Within PBE+D2, the zinc tin oxide ZnSnO2 (P4mm, #99) (external pressure of 1.5 GPa) is found to have an electron effective mass m* of 0.50 mₑ.
Na3PO4 (I-42m, #121) (lattice fixed to that of Na3VO4) was studied in DFT (r2SCAN), where its electron effective mass m* equals 0.51 mₑ.